Simulation summary

1. spinel cadmium chromium selenide: MACE-MPA-0 (machine-learned potential) formation energy -0.6 eV/atom